## delafossite LuAgO2 [R-3m], +1.5% uniaxial strain along [11-20]
PBEsol results
remark: without LO-TO splitting
highest phonon wavenumber at q = 0 (without LO–TO splitting): 618 1/cm

## GaInLu2Se6 [P-6m2]
MACE-MPA-0+D3(BJ) (machine-learned potential) results
remark: without LO-TO splitting
highest phonon wavenumber at q = 0 (without LO–TO splitting): 250 1/cm

## dipotassium trisulfide [Cmc2_1], (001) biaxial strain, ε∥ = +3%, ε⊥ = 0
r2SCAN+D3(BJ)-ATM results
remark: without LO-TO splitting
highest phonon wavenumber at q = 0 (without LO–TO splitting): 460 1/cm

## O6Pb2ReTi [Fm-3m]
MACE-MPA-0 (machine-learned potential) results
remark: without LO-TO splitting
highest phonon wavenumber at q = 0 (without LO–TO splitting): 660 1/cm